DFT results

alpha-Al<sub>2</sub>O<sub>3</sub>, Ag at an interstitial site (Ag<sub>i</sub>), charge +2, spin 1/2, about Ci symmetry, nucleus: Al with 6 O at 1.80 to 2.10 Å, 2.87 Å from the atom with the most spin, mean of 2 alike by DD-PBE0 on HSE06 geometries (remark: the isotropic part lacks core polarization) => isotropic ²⁷Al hyperfine coupling a -4.13 MHz, axial ²⁷Al hyperfine coupling b (A∥ = a + 2b) 0.46 MHz
wurtzite AlN (space group P6<sub>3</sub>mc), Mg–vacancy complex (MgAl–VAl), charge -1, spin 3/2, about Cs symmetry, nucleus: Al with 4 N at 1.83 to 1.90 Å, 1.83 Å from the atom with the most spin, mean of 2 alike by r²SCAN on HSE06 geometries (remark: the isotropic part lacks core polarization) => isotropic ²⁷Al hyperfine coupling a -9.63 MHz, axial ²⁷Al hyperfine coupling b (A∥ = a + 2b) 0.45 MHz